Calculated properties

Crystal, Symmetry, Case, Functional, Remark, Result
Cd3In4Mg4Zn, P-43m, -, DFT (PBEsol), -, density of states within about 0.4 eV of the Fermi level 0.362 states/eV per atom
F2IK, P63/mmc, under biaxial strain of -1.5% in the (10-10) plane, HSEsol, -, lowest optical phonon at the zone centre (negative if imaginary) -31.94 cm⁻¹
GaNbO4, P21212, -, revTPSS, doubtful: it includes the strain energy of another functional's geometry, formation energy -2.3 eV per atom
HfTe, I41md, +4.5% shear strain between [110] and [001], r2SCAN+SOC, -, energy relative to the unstrained cell 7.668 meV/atom; shear stress 2.348 GPa
Br2HY, P63/mmc, under biaxial strain of -1.2% in the (0001) plane, PET-MAD-S 1.6+D3(BJ) (machine-learned potential), -, lowest optical phonon at the zone centre (negative if imaginary) 19.45 cm⁻¹
cubic perovskite F3KZn, -, under biaxial strain of +1.5% in the (001) plane, DD-RSH-CAM, -, calculated band gap 10.4 eV
AuSc3, Pm-3n, -, DFT (PBEsol), without LO-TO splitting, highest zone-center phonon frequency 273 cm⁻¹
FeAu, P4/nmm, -, r2SCAN meta-GGA, -, formation energy 0.0 eV per atom
hexagonal-diamond Ge, P63/mmc, "biaxially strained by +2.4% in the (11-20) plane, cell otherwise fixed", r2SCAN meta-GGA, -, calculated band gap 0.0 eV
GaPTe2Se2, P1, -, PET-OMAD-S (machine-learned potential), doubtful: it relaxed to a cell whose proportions differ from the given one's by over 8%, shear modulus (Hill average) 13.64 GPa; Young's modulus (Hill average) 33.44 GPa; Poisson's ratio (Hill average) 0.226; longitudinal speed of sound in a polycrystal 2.740 km/s; transverse speed of sound in a polycrystal 1.631 km/s; elastic Debye temperature 177.6 K
B20 CoSi, P213, under uniaxial strain of +1.5% in the [111] direction, WC, -, "energy relative to the unstrained cell 2.251 meV/atom; uniaxial stress, positive in tension 4.617 GPa"
AlC2MoNb2, P63mc, -, HSE06 hybrid DFT, doubtful: it includes the strain energy of another functional's geometry, formation energy -0.5 eV per atom
BCu3La, Pm-3m, -, PET-OMAD-S (machine-learned potential), -, volume 15 Å³ per atom
Co5Cu, P-62m, -, r2SCAN meta-GGA, -, lowest optical phonon at the zone centre (negative if imaginary) 143.4 cm⁻¹
MoRuTaV, P4mm, -, r2SCAN meta-GGA, -, resistivity at 300 K 12 μΩ cm
chalcopyrite GaLiSe2, -, -, WC, -, hole mass (harmonic mean over directions) 0.428 m_e
AlInN4Sc2, Pm, under biaxial strain of +1.5% in the (010) plane, HSE06 hybrid DFT, -, calculated band gap 2.9 eV
Mg3Se4Zn, P-43m, -, r2SCAN meta-GGA, -, mean lattice thermal conductivity at 300 K 16.11 W/(m K); mean lattice thermal conductivity at 300 K with a single isotope of each element 17.22 W/(m K)
FeLa2MnO6, R-3, -, r2SCAN meta-GGA, -, largest spin moment on one atom 3.440 μB
RbPtO6Cl, P312, +0.5% uniaxial strain along [0001], r2SCAN meta-GGA, -, lowest optical phonon at the zone centre (negative if imaginary) 65.14 cm⁻¹; mean electronic relative permittivity 4.225; long-wavelength refractive index (mean over directions) 2.055; birefringence (extraordinary less ordinary index) -0.671
NbNi2, Immm, -, vdW-DF-C09, -, formation energy -0.3 eV per atom
ScPtP, F-43m, -, TM, -, volume 18 Å³ per atom
AgGaZr2, P4/mmm, -, OFR2, -, density of states within about 0.2 eV of the Fermi level 0.864 states/eV per atom; mean Fermi velocity 3.805 10⁵ m/s
MoCoRh5Ga, Pmmm, -, SevenNet-l3i5 (machine-learned potential), -, shear modulus (Hill average) 79.09 GPa; Young's modulus (Hill average) 214.3 GPa; highest zone-centre vibration of the computed cell 229.2 cm⁻¹; energy of mixing from MoRh6Ga and MoCo6Ga in the P4/mmm structure -5.370 meV/atom; Poisson's ratio (Hill average) 0.355; longitudinal speed of sound in a polycrystal 5.654 km/s